{"formula": "the gas-phase reaction Zr(OH) → Zr + OH", "xc": "ωB97M-V//PBE0-D3(BJ)", "remark": "not checked against measurements; spin-orbit coupling is treated only roughly; a ground state's spin is unsure", "DH_298 (bond dissociation enthalpy) [kJ/mol]": 503.7, "ΔG_rxn at 298 K and 1 bar [kJ/mol]": 470, "ΔG_rxn at 500 K and 1 bar [kJ/mol]": 447, "ΔG_rxn at 700 K and 1 bar [kJ/mol]": 424}
{"formula": "gas-phase reaction NbI → Nb + I", "xc": "CCSD(T)//PBE0-D3(BJ)", "remark": "not checked against measurements; spin-orbit coupling is treated only roughly", "DH_298 (bond dissociation enthalpy) [kJ/mol]": 304.2}
{"formula": "gas-phase reaction TiCl3(OPh) → TiCl3 + OPh", "xc": "PBE0-D3(BJ)", "remark": "not checked against measurements", "DH_298 (bond dissociation enthalpy) [kJ/mol]": 307.4, "ΔrS(298 K, 1 bar) [J/(mol K)]": 167}
{"formula": "gas-phase reaction GeMe3(NSi2H6) → GeMe3 + NSi2H6", "case": "NSi2H6: disilylamido", "xc": "ωB97M-V//PBE0-D3(BJ)", "remark": "not checked against measurements", "DH_298 (bond dissociation enthalpy) [kJ/mol]": 406.5, "ΔG_rxn at 298 K and 1 bar [kJ/mol]": 348, "ΔG_rxn at 500 K and 1 bar [kJ/mol]": 309, "ΔG_rxn at 700 K and 1 bar [kJ/mol]": 271}
{"formula": "gas-phase reaction Rh(MeCp)(C4H6) → Rh(MeCp) + butadiene", "case": "C4H6: butadiene", "xc": "r2SCAN-D4//PBE0-D3(BJ)", "remark": "not checked against measurements", "DH_298 (bond dissociation enthalpy) [kJ/mol]": 350.1}
{"formula": "gas-phase reaction SnCl2(PMe3) → SnCl2 + PMe3", "xc": "ωB97M-V//PBE0-D3(BJ)", "remark": "not checked against measurements", "DH_298 (bond dissociation enthalpy) [kJ/mol]": 102.8, "ΔG_rxn at 298 K and 1 bar [kJ/mol]": 57, "ΔG_rxn at 500 K and 1 bar [kJ/mol]": 23, "ΔG_rxn at 700 K and 1 bar [kJ/mol]": -9}
{"formula": "gas-phase reaction PHCl2 → PCl2 + H", "xc": "PBE0-D3(BJ)", "DH_298 (bond dissociation enthalpy) [kJ/mol]": 288.3, "ΔrS(298 K, 1 bar) [J/(mol K)]": 112}
{"formula": "gas-phase reaction W(OtBu)5 → W(OtBu)4 + OtBu", "xc": "ωB97M(2)//PBE0-D3(BJ)", "remark": "not checked against measurements", "DH_298 (bond dissociation enthalpy) [kJ/mol]": 289.8}
{"formula": "the gas-phase reaction VH4 → VH3 + H", "xc": "CCSD(T)//PBE0-D3(BJ)", "remark": "not checked against measurements; a large T1 diagnostic", "DH_298 (bond dissociation enthalpy) [kJ/mol]": 178.0}
{"formula": "the gas-phase reaction InH2(OEt) → InH(OEt) + H", "xc": "PBE0-D3(BJ)", "remark": "not checked against measurements", "DH_298 (bond dissociation enthalpy) [kJ/mol]": 277.8, "ΔrS(298 K, 1 bar) [J/(mol K)]": 115}
{"formula": "the gas-phase reaction Si(NMe2)3(NEtMe) → Si(NMe2)3 + NEtMe", "xc": "CCSD(T)//PBE0-D3(BJ)", "remark": "not checked against measurements", "DH_298 (bond dissociation enthalpy) [kJ/mol]": 418.1}
{"formula": "gas-phase reaction ZrCp2(NH2)2 → ZrCp2(NH2) + NH2", "xc": "CCSD(T)//PBE0-D3(BJ)", "remark": "not checked against measurements", "DH_298 (bond dissociation enthalpy) [kJ/mol]": 334.6}
{"formula": "gas-phase reaction Cu(dmap)2 → Cu(dmap) + dmap", "case": "dmap: 1-dimethylamino-2-propoxo", "xc": "r2SCAN-D4//PBE0-D3(BJ)", "remark": "not checked against measurements", "DH_298 (bond dissociation enthalpy) [kJ/mol]": 362.9}
{"formula": "the gas-phase reaction InCl(NH2)2 → InCl(NH2) + NH2", "xc": "CCSD(T)//PBE0-D3(BJ)", "remark": "not checked against measurements", "DH_298 (bond dissociation enthalpy) [kJ/mol]": 295.5}
{"formula": "gas-phase reaction InH3 → InH2 + H", "xc": "PBE0-D3(BJ)", "remark": "not checked against measurements", "DH_298 (bond dissociation enthalpy) [kJ/mol]": 288.2, "ΔrS(298 K, 1 bar) [J/(mol K)]": 120}
{"formula": "gas-phase reaction Ti(OMe)4(NH3) → Ti(OMe)4 + NH3", "xc": "r2SCAN-D4//PBE0-D3(BJ)", "remark": "not checked against measurements", "DH_298 (bond dissociation enthalpy) [kJ/mol]": 42.3}
{"formula": "the gas-phase reaction PCl2(NMe2) → PCl2 + NMe2", "xc": "PBE0-D3(BJ)", "remark": "not checked against measurements", "DH_298 (bond dissociation enthalpy) [kJ/mol]": 289.1, "ΔrS(298 K, 1 bar) [J/(mol K)]": 182}
{"formula": "gas-phase reaction PdCl2(cod) → PdCl2 + cod", "case": "cod: 1,5-cyclooctadiene", "xc": "PBE0-D3(BJ)", "remark": "not checked against measurements; spin-orbit coupling is treated only roughly", "DH_298 (bond dissociation enthalpy) [kJ/mol]": 267.1, "ΔrS(298 K, 1 bar) [J/(mol K)]": 195}
{"formula": "the gas-phase reaction Pb(OMe)2 → Pb(OMe) + OMe", "xc": "CCSD(T)//PBE0-D3(BJ)", "remark": "not checked against measurements", "DH_298 (bond dissociation enthalpy) [kJ/mol]": 276.0}
{"formula": "gas-phase reaction BiH2(OtBu) → BiH2 + OtBu", "xc": "ωB97M-V//PBE0-D3(BJ)", "remark": "not checked against measurements", "DH_298 (bond dissociation enthalpy) [kJ/mol]": 225.8, "ΔG_rxn at 298 K and 1 bar [kJ/mol]": 177, "ΔG_rxn at 500 K and 1 bar [kJ/mol]": 143, "ΔG_rxn at 700 K and 1 bar [kJ/mol]": 109}
{"formula": "gas-phase reaction GeCl4(PH3) → GeCl4 + PH3", "xc": "PBE0-D3(BJ)", "remark": "not checked against measurements; a ligand is only loosely held", "DH_298 (bond dissociation enthalpy) [kJ/mol]": 4.6, "ΔrS(298 K, 1 bar) [J/(mol K)]": 84}
{"formula": "the gas-phase reaction GaBr3(PMe3) → GaBr3 + PMe3", "xc": "PBE0-D3(BJ)", "remark": "this method missed its lab check", "DH_298 (bond dissociation enthalpy) [kJ/mol]": 154.2, "ΔrS(298 K, 1 bar) [J/(mol K)]": 161}
{"formula": "the gas-phase reaction SnH2(PH3) → SnH2 + PH3", "xc": "CCSD(T)//PBE0-D3(BJ)", "remark": "not checked against measurements", "DH_298 (bond dissociation enthalpy) [kJ/mol]": 58.5}
{"formula": "gas-phase reaction CH2 → CH + H", "xc": "CCSD(T)//PBE0-D3(BJ)", "DH_298 (bond dissociation enthalpy) [kJ/mol]": 417.8}
{"formula": "gas-phase reaction AlBr3(thf) → AlBr3 + THF", "case": "thf: tetrahydrofuran", "xc": "ωB97M(2)//PBE0-D3(BJ)", "remark": "this method missed its lab check", "DH_298 (bond dissociation enthalpy) [kJ/mol]": 150.6}
{"formula": "gas-phase reaction Ge(CH2Ph)Cl3 → GeCl3 + CH2Ph", "xc": "ωB97M-V//PBE0-D3(BJ) in PySCF", "DH_298 (bond dissociation enthalpy) [kJ/mol]": 283.3}
{"formula": "the gas-phase reaction Zr(MeCp)(OH)3 → Zr(MeCp)(OH)2 + OH", "xc": "PBE0-D3(BJ)", "remark": "not checked against measurements", "DH_298 (bond dissociation enthalpy) [kJ/mol]": 477.5, "ΔrS(298 K, 1 bar) [J/(mol K)]": 158}
{"formula": "gas-phase reaction Co(CO)2(NO)(NMe3) → Co(CO)(NO)(NMe3) + CO", "xc": "ωB97M-V//PBE0-D3(BJ)", "remark": "this method missed its lab check; the functionals disagree widely; spin-contaminated", "DH_298 (bond dissociation enthalpy) [kJ/mol]": 104.3, "ΔG_rxn at 298 K and 1 bar [kJ/mol]": 54, "ΔG_rxn at 500 K and 1 bar [kJ/mol]": 20, "ΔG_rxn at 700 K and 1 bar [kJ/mol]": -14}
{"formula": "gas-phase reaction GaEt3(CO) → GaEt3 + CO", "xc": "CCSD(T)//PBE0-D3(BJ)", "DH_298 (bond dissociation enthalpy) [kJ/mol]": 18.6}
{"formula": "gas-phase reaction TaH2 → TaH + H", "xc": "ωB97M(2)//PBE0-D3(BJ)", "remark": "not checked against measurements; spin-orbit coupling is treated only roughly; a ground state's spin is unsure", "DH_298 (bond dissociation enthalpy) [kJ/mol]": 302.3}
{"formula": "gas-phase reaction TeMe(OtBu) → TeMe + OtBu", "xc": "r2SCAN-D4//PBE0-D3(BJ)", "remark": "not checked against measurements; spin-orbit coupling is treated only roughly", "DH_298 (bond dissociation enthalpy) [kJ/mol]": 199.6}
{"formula": "the gas-phase reaction SCl → S + Cl", "xc": "r2SCAN-D4//PBE0-D3(BJ)", "remark": "not checked against measurements", "DH_298 (bond dissociation enthalpy) [kJ/mol]": 298.2}